Simulation summary

| formula | space group | system | functional | remark | result |
|---|---|---|---|---|---|
| zinc-blende SiGe | F-43m | F migration by the interstitial mechanism, an ordered alloy, path: the lowest for long-range travel, charge -1 | GGA-PBEsol | not checked against measurements | migration energy ΔEm 0.85 eV; activation volume for migration (positive when the barrier increases with pressure) 1.2 Å^3; minimum ∂Em/∂ε_biax over orientations, (001) plane, tensile strain positive -64 meV/%; dE_m/dε for in-plane biaxial strain, (001) plane (ε > 0 in tension, max. over orientations) 21 meV/%; (∂Em/∂ε)_min over orientations, uniaxial stress along [110], tension positive -89 meV/%; highest change in migration barrier per unit tensile strain over all orientations, uniaxial stress along [110] 31 meV/% |
| bare monoclinic ZrO2(-111) | - | C atom (in C2H6N; bonded to 3 H and N; C-N 1.44 Å) of reacted Zr(NMe2)4 (split into C6H18N3Zr (on O and Zr) and C2H6N (on Zr)), coverage 0.75 per nm² | r2SCAN on r2SCAN+rVV10 geometries | other products may be lower | initial-state Bader charge of C (no core hole) 0.33 e; Bader charge of C with the core hole (hole charge included) -0.79 e; extra electrons in the adsorbate's Bader volumes with the core hole relative to the ground state (overestimate of charge transfer) 0.20 |